At the r2SCAN+rVV10 level, WF6 adsorbed on the Pt(111)(2×2)-O surface with O in fcc hollows at 1/4 ML (associative (non-dissociative) adsorption at 0.94 nm⁻²) shows a shortest nonbonded distance from adsorbate W to surface Pt of 4.31 Å and a largest change in W-F bond length on adsorption of 0.006 Å.